Q: What does r2SCAN+U give for the (001) surface of BaCuO₂(O₂) in P-1?
A: The surface energy γ is 0.3 J m⁻².

Q: What does r2SCAN give for the (312) surface of Mn₅Sn₇ in I4mm?
A: The surface energy γ is 0.8 J m⁻².

Q: What does r2SCAN give for the (151) surface of ZrIr in Cmcm?
A: The WF is 4.0 eV.

Q: What does the Boltzmann equation for a metal (r2SCAN, scaled by Ziman's formula, with PBEsol's spin-orbit correction) give for CaHf₃N₄ in P6₃/mmc?
A: The phonon contribution to the resistivity at 77 K from Ziman's formula with the r2SCAN functional and any spin-orbit coupling (SOC) correction is 4.65 micro-ohm cm.